Task: estimate the LAK on r2SCAN geometries result for SnO₂:Ta (P42/mnm, 3.12% of Sn sites, [Ta] = 8.6×10²⁰ cm⁻³) (regularly spaced neutral dopants, constrained to the pristine r2SCAN cell, no SO coupling) (remark: the same calculation in HSE06 missed its lab check).
Answer: m*e,opt 0.393 m_e and bare plasma frequency ωp 1.74 eV

Q: What does r2SCAN give for Sb-substituted 4H-SiC (P63mc, 6.25% of Si atoms replaced, dopant density 3.0×10²¹ cm⁻³) (neutral dopants periodically arranged on quasi-cubic sites (4 C neighbors, symmetry 3m), undoped lattice constants from r2SCAN, SOC omitted) (remark: the same calculation in HSE06 missed its lab check; another form is close in energy, and other methods may prefer it)?
A: The m*e,opt is 0.521 m_e and the bare plasma frequency ωp is 2.83 eV.

Q: What does LAK on r2SCAN geometries give for GaN (P63mc) with Si on 6.25% of the Ga sites (2.7×10²¹ cm⁻³) (periodic array of neutral dopants, at the undoped r2SCAN lattice, no spin-orbit coupling) (remark: the same calculation in HSE06 missed its lab check)?
A: The m*e,opt is 0.645 m_e and the bare plasma frequency ωp is 2.42 eV.

Q: What does TASK on r2SCAN geometries give for GaAs (F-43m) with Sn on 3.12% of the Ga sites (6.9×10²⁰ cm⁻³) (periodic array of neutral dopants, at the undoped r2SCAN lattice, no spin-orbit coupling) (remark: the same calculation in HSE06 missed its lab check; the mass is rough, as the band is strongly mixed; the sampled k-points may miss some valleys)?
A: The m*e,opt is 0.230 m_e and the bare plasma frequency ωp is 2.03 eV.

Task: estimate the r2SCAN result for In2O3 (Ia-3) with Sb on 3.12% of the In sites (9.5×10²⁰ cm⁻³) (periodic array of neutral dopants, site beside 6 O, at the undoped r2SCAN lattice, site symmetry -3, no spin-orbit coupling) (remark: the same calculation in HSE06 missed its lab check; another form is close in energy, and other methods may prefer it).
Answer: m*e,opt 0.468 m_e and bare plasma frequency ωp 2.37 eV

Q: What does r2SCAN give for 3C-SiC:N (F-43m, [N] = 3.0×10²¹ cm⁻³, 6.25% of C sites) (regularly spaced neutral dopants, constrained to the pristine r2SCAN cell, no SO coupling) (remark: the same calculation in HSE06 missed its lab check)?
A: The m*e,opt is 0.411 m_e and the bare plasma frequency ωp is 3.18 eV.

Task: estimate the HSE06 on r2SCAN geometries result for tin-doped InAs (F-43m) with a dopant concentration of 6.6×10²⁰ atoms/cm³ (3.7% of the indium replaced) (periodic dopant array, charge state q = 0, cell fixed to the undoped r2SCAN+rVV10 lattice, no SOC) (remark: this method missed its lab check; the sampled k-points may miss some valleys).
Answer: m*e,opt 0.235 m_e and bare plasma frequency ωp 1.96 eV

Task: estimate the HSE06 on r2SCAN geometries result for In2O3 (Ia-3) with Nb on 6.25% of the In sites (1.9×10²¹ cm⁻³) (periodic array of neutral dopants, site beside 6 O, at the undoped r2SCAN lattice, site symmetry 2, no spin-orbit coupling) (remark: this method missed its lab check; another form is close in energy, and other methods may prefer it).
Answer: m*e,opt 0.468 m_e and bare plasma frequency ωp 2.37 eV

Q: What does HSE06 on r2SCAN geometries give for β-Ga₂O₃:Zr (C2/m) with [Zr] = 3.2×10²¹ cm⁻³ (8.33% of the Ga sites) (ordered array of neutral impurities, 6 nearest-neighbor O, pure host's r2SCAN lattice, spin-orbit coupling neglected) (remark: this method missed its lab check)?
A: The m*e,opt is 0.638 m_e and the bare plasma frequency ωp is 2.62 eV.

Task: estimate the r2SCAN result for 3C-SiC:Te (F-43m, [Te] = 1.5×10²¹ cm⁻³, 3.12% of C sites) (regularly spaced neutral dopants, constrained to the pristine r2SCAN cell, no SO coupling) (remark: the same calculation in HSE06 missed its lab check; the mass is rough, as the band is strongly mixed).
Answer: m*e,opt 0.417 m_e and bare plasma frequency ωp 3.16 eV

Task: estimate the r2SCAN result for Ta-doped SnO₂ (P42/mnm, 4.17% of Sn sites substituted, 1.1×10²¹ cm⁻³) (regularly spaced neutral dopants, constrained to the pristine r2SCAN cell, no SO coupling) (remark: the same calculation in HSE06 missed its lab check).
Answer: m*e,opt 0.422 m_e and bare plasma frequency ωp 1.94 eV

Task: estimate the TASK on r2SCAN geometries result for P-substituted 4H-SiC (P63mc, 6.25% of Si atoms replaced, dopant density 3.0×10²¹ cm⁻³) (neutral dopants periodically arranged on quasi-cubic sites (4 C neighbors, symmetry 3m), undoped lattice constants from r2SCAN, SOC omitted) (remark: the same calculation in HSE06 missed its lab check; another form is close in energy, and other methods may prefer it).
Answer: m*e,opt 0.504 m_e and bare plasma frequency ωp 2.88 eV

Task: estimate the r2SCAN on r2SCAN+rVV10 geometries result for 2H-WS2 (P63/mmc) with Cl on 2.08% of the S sites (7.7×10²⁰ cm⁻³) (bulk layered crystal, periodic array of neutral dopants, at the undoped r2SCAN+rVV10 lattice, no spin-orbit coupling) (remark: the same calculation in HSE06 missed its lab check; the band is ill-defined at some k-points; the sampled k-points may miss some valleys).
Answer: m*e,opt 0.636 m_e and bare plasma frequency ωp 1.29 eV

Task: estimate the r2SCAN result for InP (F-43m) with S on 3.12% of the P sites (6.1×10²⁰ cm⁻³) (periodic array of neutral dopants, at the undoped r2SCAN+rVV10 lattice, no spin-orbit coupling) (remark: the same calculation in HSE06 missed its lab check; the sampled k-points may miss some valleys).
Answer: m*e,opt 0.275 m_e and bare plasma frequency ωp 1.75 eV

Task: estimate the HSE06 on r2SCAN geometries result for InGaZnO4 (R3m) with Ta on 25% of the In sites (3.1×10²¹ cm⁻³) (crystal with Ga and Zn in separate layers, periodic array of neutral dopants, at the undoped r2SCAN lattice, no spin-orbit coupling) (remark: this method missed its lab check).
Answer: m*e,opt 0.736 m_e and bare plasma frequency ωp 2.40 eV

Task: estimate the LAK on r2SCAN geometries result for 3C-SiC:Sb (F-43m, [Sb] = 3.0×10²¹ cm⁻³, 6.25% of C sites) (regularly spaced neutral dopants, constrained to the pristine r2SCAN cell, no SO coupling) (remark: the same calculation in HSE06 missed its lab check; the mass is rough, as the band is strongly mixed).
Answer: m*e,opt 0.398 m_e and bare plasma frequency ωp 3.24 eV